Calculated properties

Within HSE06, interstitial H atom in the vicinity of the a-Al₂O₃/a-In₃GaZn₂O₈ interface (on the a-Al₂O₃ side, 0.2 Å from interface 2, bonds: 1 O at charge +1, 1 Ga at charge -1) (remark: one site in one model; a metastable level; the H stays a proton, with its electrons on the stack's own atoms; this method missed its lab check) is found to have an E(0/-1) − EV, with EV of amorphous In₃GaZn₂O₈ of 2.26 eV, an Ec − E(0/-1), amorphous In₃GaZn₂O₈ of 0.00 eV, an E(0/-1) − EV, with EV of amorphous Al₂O₃ of 2.76 eV and an Ec − E(0/-1), amorphous Al₂O₃ of 2.68 eV.

missing O atom with N added, near the boundary of amorphous HfO₂ on amorphous In₃GaZn₂O₈ (in the amorphous In₃GaZn₂O₈, 6.4 Å away from interface 1) was studied in HISS (remark: one site in one model; a metastable level in HSE06; includes a wider rearrangement of the stack; the same calculation in HSE06 missed its lab check), where its E(+1/0) − EV, with EV of amorphous In₃GaZn₂O₈ equals 1.91 eV.